{"formula": "TiHf5C2N4", "sg": "P-3m1, No. 164", "xc": "MACE-MPA-0 (machine-learned potential)", "remark": "without LO-TO splitting", "highest phonon wavenumber at q = 0 (without LO–TO splitting) [cm⁻¹]": 612}
{"formula": "Zr2SrBaO6", "sg": "Imm2, No. 44", "xc": "DFT (PBEsol)", "calculated direct gap Eg,dir [eV]": 3.490}
{"formula": "NiCo2Si6", "sg": "I4/mmm, No. 139", "case": "uniaxial [100] strain of +2%, laterally clamped", "xc": "BLYP", "DOS near EF (about ±0.2 eV) [states/eV per atom]": 0.274}
{"formula": "ordered Ti0.5Zr0.5C", "sg": "P4/nmm, No. 129", "xc": "DFT (r2SCAN)", "remark": "doubtful", "DOS near EF (about ±0.2 eV) [states/eV per atom]": 0.131}
{"formula": "Sn2PbBaO6", "sg": "Amm2, No. 38", "xc": "PBEsol+D3(BJ)", "calculated VBM–CBM gap [eV]": 0.97}
{"formula": "GeSiO4", "sg": "P21", "case": "+3% uniaxial strain along [100]", "xc": "DFT (PBE)", "distance from oxygen to the furthest atom in its first coordination sphere [Å]": 1.768, "mean lateral strain ε_lat [%]": -0.123}
{"formula": "BiLi2AsO6", "sg": "P4/m, No. 83", "xc": "DFT (PBEsol)", "ΔHf [eV per atom]": -1.23}
{"formula": "Al4PAs2Sb", "sg": "P3m1, No. 156", "case": "at the lattice parameters of Ga4PAs2Sb", "xc": "DFT (PBEsol)", "remark": "without LO-TO splitting", "highest phonon wavenumber at q = 0 (without LO–TO splitting) [cm⁻¹]": 424}
{"formula": "HfZr4VN6", "sg": "Pm", "xc": "DFT (PBEsol)", "average distance from the V site to its 6 nearest neighbors [Å]": 2.181}
{"formula": "BiSnCuIn", "sg": "P3m1, No. 156", "xc": "WC", "DOS near EF (about ±0.2 eV) [states/eV per atom]": 0.511}
{"formula": "ordered W0.75Mo0.25S2", "sg": "Imm2, No. 44", "case": "[100] axis strained uniaxially by -2%", "xc": "PBE+D3(BJ)", "reciprocal of the direction-averaged inverse hole effective mass [m_e]": 0.687, "strain energy [meV per atom]": 5.568, "σ (uniaxial, tension positive) [GPa]": -5.117}
{"formula": "VCl2", "sg": "C2/m, No. 12", "xc": "LDA (VWN)+U", "magnetic moment per atom [μ_B/atom]": 0.00}
{"formula": "tetragonal SrHfO3", "sg": "I4/mcm", "xc": "DFT-LDA", "calculated VBM–CBM gap [eV]": 3.94, "observed": "SrHfO3 (cubic perovskite, Pm-3m): band gap 6.1 eV"}
{"formula": "Sr3SSe2", "sg": "P-6m2, No. 187", "xc": "DFT-LDA", "calculated VBM–CBM gap [eV]": 2.07}
{"formula": "C", "sg": "R-3m, No. 166", "case": "+1% isotropic strain within the (0001) plane", "xc": "DFT-LDA", "strain energy [meV per atom]": 6.708, "average in-plane stress (σxx + σyy)/2 (tensile > 0) [GPa]": 12.03}
{"formula": "WTi3Si4", "sg": "Pm", "case": "-1% uniaxial strain along [100]", "xc": "PW91", "calculated VBM–CBM gap [eV]": 0.00}
{"formula": "ordered Zr0.5Ti0.5Ge", "sg": "Cmmm, No. 65", "xc": "vdW-DF-C09", "cell volume per atom [A^3/atom]": 17.4}
{"formula": "ZrAl2PbO6", "sg": "P4/mmm, No. 123", "case": "at the lattice parameters of BaAl2ZrO6", "xc": "DFT (PBEsol)", "remark": "doubtful", "reciprocal of the direction-averaged inverse hole effective mass [m_e]": 1.972}
{"formula": "Cd2SeTe", "sg": "R3m", "case": "+3% biaxial strain in the (0001) plane", "xc": "DFT (PBEsol)", "min. optical phonon freq. at Γ (imag. as negative) [cm⁻¹]": 31.03}
{"formula": "ordered Sn0.5Ge0.5Se", "sg": "P4/mmm, No. 123", "xc": "PBEsol+SOC", "remark": "doubtful: it includes the strain energy of another functional's geometry", "ΔHf [eV per atom]": -0.29}
{"formula": "TaTiSi2", "sg": "R-3m, No. 166", "xc": "DFT (PBE)", "unit-cell parameter a [Å]": 3.602, "c [Å]": 17.89, "crystal density [g/cm³]": 7.059, "mean nearest-neighbour distance [Å]": 2.550, "smallest first-neighbour distance of tantalum [Å]": 2.578, "distance from tantalum to the furthest atom in its first coordination sphere [Å]": 2.578}
{"formula": "Ni2CoGe6", "sg": "I4/mmm, No. 139", "case": "+0.5% isotropic strain within the (001) plane", "xc": "DFT (PBE)", "out-of-plane strain ε⊥ for the (001) orientation [%]": -0.566}
{"formula": "Ni2OsSi", "sg": "Fm-3m, No. 225", "case": "at the lattice parameters of MnNi2Si", "xc": "DFT (PBEsol)", "min. optical phonon freq. at Γ (imag. as negative) [cm⁻¹]": 193.1}
{"formula": "MgGePSb", "sg": "R3m", "xc": "PBE+D3(BJ)", "remark": "doubtful", "mean carrier speed at the Fermi energy [10⁵ m/s]": 3.296}
{"formula": "SnZrTe4", "case": "sheet", "xc": "MACE-MPA-0 (machine-learned potential)", "min. optical phonon freq. at Γ (imag. as negative) [cm⁻¹]": 28.68}
{"formula": "mullite-type Al4Bi2O9", "case": "-0.75% isotropic strain within the (001) plane", "xc": "LAK", "calculated direct gap Eg,dir [eV]": 3.272}
{"formula": "YSnSbS4", "sg": "I-4m2, No. 119", "case": "at the lattice parameters of SnBiSbS4", "xc": "DFT (PBE)", "calculated VBM–CBM gap [eV]": 0.00}
{"formula": "MoWS2Se2", "sg": "P3m1, No. 156", "xc": "PBE+D3(BJ)", "ΔHf [eV per atom]": -0.79}
{"formula": "InY2N3", "sg": "P-3m1, No. 164", "xc": "PET-OMAD-S (machine-learned potential)", "cell volume per atom [A^3/atom]": 13.7}
{"formula": "WPI", "sg": "P-6m2, No. 187", "xc": "PBE+D3(BJ)", "cell volume per atom [A^3/atom]": 19.7}
{"formula": "Bi2S3", "case": "sheet, both in-plane lattice constants changed by +1.2%", "xc": "rSCAN", "electron affinity (EA) [eV]": 5.49}
{"formula": "PtCo2Fe", "sg": "Fm-3m, No. 225", "case": "at the lattice parameters of FeCo2Ge", "xc": "DFT (PBE)", "mean nearest-neighbour distance [Å]": 2.484, "average distance from the Pt site to its 8 nearest neighbors [Å]": 2.484}